Computed values

Cu1 F8 Na4 Pd1 (P-1); DFT-LDA; net magnetic moment μ: 0.07 μB per atom
B2 FeCo (Pm-3m), (110) face, slab thickness = 5.9 Å; DFT (PBEsol); net magnetic moment μ: 2.21 μB per atom
MnTiI6 (R3); rev-vdW-DF2; net magnetic moment μ: 0.62 μB per atom
ThCo2As2, (100) film, about 8 Å thick (on the ordered crystal's own axes), with Ru for the outermost Co; r2SCAN meta-GGA; net magnetic moment μ: 0.07 μB per atom
Co2 Ga1 Sn1 (P4/mmm), (110) face, slab thickness = 6.4 Å; DFT (PBE); net magnetic moment μ: 0.22 μB per atom
CoNi2, (0001) film, about 12 Å thick ({111} on the underlying cubic axes), with Ru for the outermost Ni; optB88-vdW; net magnetic moment μ: 0.61 μB per atom
NiFe, (110) film, about 9 Å thick ({100} on the underlying cubic axes), with Cu for the outermost Fe; DFT-LDA; net magnetic moment μ: 1.06 μB per atom
Ag1 Ti2 Zn1 (P4/mmm); DFT (PBEsol); net magnetic moment μ: 0.18 μB per atom
dhcp cobalt, (0001) face, slab thickness = 13.9 Å; DFT (PBEsol); net magnetic moment μ: 1.68 μB per atom
MnFeNi2 (Pmmm); LDA (VWN); net magnetic moment μ: 1.81 μB per atom
Cd1 Mn1 Te2 (P-3m1), (10-10) face, slab thickness = 3.7 Å; DFT (PBE) (remark: not the ground state); net magnetic moment μ: 1.16 μB per atom
Ni4 Pd1 (R-3m), (10-11) face, slab thickness = 4.5 Å; r2SCAN meta-GGA; net magnetic moment μ: 0.72 μB per atom
manganese bismuth (P6₃/mmc); DFT (PBE); net magnetic moment μ: 1.73 μB per atom [observed: saturation moment per atom 1.9 μB (low-temperature phase (LTP), low temperature, approximate, magnetometer)]
iron diantimonide (Pnnm), (010) face, slab thickness = 9.8 Å; WC; net magnetic moment μ: 0.50 μB per atom
Co1 Fe1 Ni2 (Pmmm), (110) face, slab thickness = 8.0 Å; PW91; net magnetic moment μ: 1.45 μB per atom
fcc nickel; DFT (PBE); net magnetic moment μ: 0.64 μB per atom [observed: saturation moment per atom 0.6 μB (bulk value)]
ThCr2Si2-type SrCo₂P₂ (I4/mmm), (101) face, slab thickness = 3.5 Å; DFT (PBEsol); net magnetic moment μ: 0.33 μB per atom
CrTe, (10-10) film, about 10 Å thick, with S for the outermost Te; DFT-LDA; net magnetic moment μ: 1.82 μB per atom
Co1 Ni1 Pd1, (11-20) surface slab, ~8 Å thick, outermost Pd replaced by Pt; r2SCAN meta-GGA; net magnetic moment μ: 1.04 μB per atom
FeAl (Pm-3m), (110) surface, 6.2 Å film; DFT-LDA; net magnetic moment μ: 0.69 μB per atom
MoCo3 (Pm-3m), (111) surface, 4.1 Å film; DFT (PBE); net magnetic moment μ: 0.50 μB per atom
α-manganese telluride (P6₃/mmc), (11-20) face, slab thickness = 8.4 Å; DFT (PBEsol) (remark: not the ground state); net magnetic moment μ: 2.16 μB per atom
B4 Fe3 Ni1 (Pmn2₁); revPBE; net magnetic moment μ: 0.30 μB per atom
Fe1 Mn1 O2 (I4₁/amd), (001) face, slab thickness = 8.9 Å; DFT-LDA; net magnetic moment μ: 2.10 μB per atom